- tetragonal Ru2SrP2 (I4/mmm, tetragonal): PBEsol cell volume per atom 17.8 Å^3/atom